Simulation summary

| compound | case | functional | energy relative to the unstrained structure [meV per atom] | mean in-plane stress σ$_{∥}$ (positive = tensile) [GPa] |
|---|---|---|---|---|
| hexagonal lanthanum oxysulfide | +4.5% biaxial strain in the (0001) plane | DFT (LDA) | 43.20 | 7.435 |